WAl2C2 (P-6m2)
functional: HSE
formation energy: -0.1 eV per atom